Computed values

PET-OMAD-S (machine-learned potential) predicts that Hg4TeSe3 (P-43m) has a transverse speed of sound in a polycrystal of 1.312 km/s and an elastic Debye temperature of 141.3 K.

GGA-PBEsol predicts that ScBiAlGaO6 (R3) has a transverse speed of sound in a polycrystal of 3.378 km/s and an elastic Debye temperature of 506.8 K.

PET-OMat-S+D3(BJ) (machine-learned potential) predicts that Zn2Hg2Cd3MgTe8 (C2, no. 5) has a transverse speed of sound in a polycrystal of 1.538 km/s and an elastic Debye temperature of 160.7 K.

MACE-MPA-0 (machine-learned potential) predicts that In4N3BrCl2 (Cm) (remark: doubtful: it relaxed to a cell whose proportions differ from the given one's by over 8%) has a transverse speed of sound in a polycrystal of 1.488 km/s and an elastic Debye temperature of 173.5 K.

PET-OMat-S (machine-learned potential) gives GdCoNi4 intermetallic (Cmmm, no. 65) a transverse speed of sound in a polycrystal of 2.695 km/s and an elastic Debye temperature of 374.3 K.

MACE-MPA-0 (machine-learned potential) gives BiPTa2O4Se4 (Cm, no. 8) a transverse speed of sound in a polycrystal of 1.551 km/s and an elastic Debye temperature of 182.9 K.

PET-OMat-S (machine-learned potential) predicts that Ni3Pt2PdGe2Si (Pm, no. 6) has a transverse speed of sound in a polycrystal of 1.938 km/s and an elastic Debye temperature of 272.1 K.

GGA-PBE predicts that the scandium gallium indium oxide ScGaIn2O6 (R3, no. 146) has a transverse speed of sound in a polycrystal of 3.383 km/s and an elastic Debye temperature of 491.3 K.

PET-OMat-S (machine-learned potential) predicts that the hafnium titanium niobium germanide HfTiNb2Ge8 (C222, no. 21) has a transverse speed of sound in a polycrystal of 3.178 km/s and an elastic Debye temperature of 409.5 K.

PET-OMat-S (machine-learned potential) predicts that Fe4Te3S5 (R3) has a transverse speed of sound in a polycrystal of 3.618 km/s and an elastic Debye temperature of 474.6 K.

PET-OMAD-S (machine-learned potential) gives SrAg4Au intermetallic (P-6m2, no. 187) a transverse speed of sound in a polycrystal of 1.784 km/s and an elastic Debye temperature of 216.8 K.

MACE-MPA-0 (machine-learned potential) predicts that ReW2O9 (P-3m1) has a transverse speed of sound in a polycrystal of 4.030 km/s and an elastic Debye temperature of 552.3 K.

GGA-PBEsol gives the potassium sodium chloride KNa2Cl3 (Immm, no. 71) a transverse speed of sound in a polycrystal of 2.404 km/s and an elastic Debye temperature of 272.7 K.

GFN1-xTB (tight binding) gives Si3Ge5 (P-43m) a transverse speed of sound in a polycrystal of 3.075 km/s and an elastic Debye temperature of 356.7 K.

MACE-MPA-0 (machine-learned potential) predicts that Cd6S4TeSe (C222, no. 21) has a transverse speed of sound in a polycrystal of 1.688 km/s and an elastic Debye temperature of 185.3 K.

PET-OMAD-S (machine-learned potential) predicts that the scandium aluminum gallium nitride ScAl4GaN6 (Cm, no. 8) has a transverse speed of sound in a polycrystal of 6.011 km/s and an elastic Debye temperature of 951.3 K.

MACE-MPA-0 (machine-learned potential) gives Cd3Mg3Se5S (P31m, no. 157) a transverse speed of sound in a polycrystal of 1.939 km/s and an elastic Debye temperature of 213.2 K.

SevenNet-0 (machine-learned potential) predicts that Co2CrFe3O8 (R-3m) (remark: not the ground state) has a transverse speed of sound in a polycrystal of 3.082 km/s and an elastic Debye temperature of 461.1 K.

SevenNet-l3i5 (machine-learned potential) gives Ni2Co2V4Si3Ge (Fmm2, no. 42) a transverse speed of sound in a polycrystal of 2.682 km/s and an elastic Debye temperature of 378.4 K.

Stillinger-Weber (force field) gives Cd10SeSTe8 (Cm, no. 8) a transverse speed of sound in a polycrystal of 1.947 km/s and an elastic Debye temperature of 203.1 K.

GGA-PBEsol gives ScSiGeNbO8 (I-4m2) a transverse speed of sound in a polycrystal of 4.463 km/s and an elastic Debye temperature of 672.4 K.

GGA-PBE gives the hafnium zirconium nitride HfZr3N4 (Pm-3m, no. 221) a transverse speed of sound in a polycrystal of 4.146 km/s and an elastic Debye temperature of 598.4 K.

GGA-PBEsol gives the magnesium titanium tin oxide Mg2TiSnO6 (R3, no. 146) a transverse speed of sound in a polycrystal of 4.087 km/s and an elastic Debye temperature of 614.2 K.

PET-OMAD-S (machine-learned potential) gives PdPtAs4 (P21/c) a transverse speed of sound in a polycrystal of 2.681 km/s and an elastic Debye temperature of 339.8 K.